When Ce3WN6 (Cmc2_1) is calculated with DFT-r2SCAN, the Ce 5d orbital occupancy per atom is 1.7, the band center ε_5d − E_VBM of occupied Ce states is -2.46 eV, the Ce 4f orbital occupancy per atom is 0.9, the band center ε_4f − E_VBM of occupied Ce states is -0.91 eV, the W 5d orbital occupancy per atom is 3.5 and the band center ε_5d − E_VBM of occupied W states is -3.50 eV.